Simulation summary

formula & symmetry & system & method & remark & electronic DOS in a window of about ±0.2 eV centered on the Fermi energy [states/eV per atom] \\
\hline
LaZn$_2$GaGe & Imm2, no. 44 & - & SG4 & - & 0.288 \\
GdPd2In & Fm-3m & (110) surface, 4.8 Å film & r2SCAN meta-GGA & doubtful & 0.474 \\